{"formula": "reaction Al(EtCp)I2* → AlI2* + (EtCp)* on Al-terminated Ni2Al3(10-11)", "xc": "RPBE//rev-vdW-DF2", "remark": "this method puts whole depositions too far uphill; an adsorbate's ring lies on the surface, and has nearly left its metal", "ΔEr (each adsorbed species calculated separately) [eV]": -0.53}